[r2SCAN] 4H-SiC, As_Si–O_i pair, 4H host, complex of charge +1 spanning the Si site (4 C atoms 1.88–1.89 Å away) and the C site (4 Si atoms 1.88–1.90 Å away) (remark: such values missed their lab check): initial-state ΔBE(C 1s) vs. defect-free crystal (single atom at r = 2.8 Å from defect center) = 0.46 eV, initial-state ΔBE(C 1s) vs. defect-free crystal (single atom at r = 2.9 Å from defect center) = 1.14 eV, initial-state ΔBE(C 1s) vs. defect-free crystal (single atom at r = 3.0 Å from defect center) = 0.44 eV, initial-state ΔBE(Si 2p) vs. defect-free crystal (single atom at r = 3.0 Å from defect center) = 0.51 eV, initial-state ΔBE(Si 2p) vs. defect-free crystal (single atom at r = 3.2 Å from defect center) = 0.53 eV, initial-state ΔBE(C 1s) vs. defect-free crystal (single atom at r = 3.5 Å from defect center) = -0.04 eV